First-principles data

hexagonal Ti5Si3 (space group P63/mcm, no. 193), C trapped at a vacancy of Si, C next to 6 Ti; r2SCAN; shortest C-Ti distance 2.13 Å; distance of C from the nearest ideal Ti site (an occupied one) 2.21 Å; distance of C from the nearest vacated Si site 3.1 Å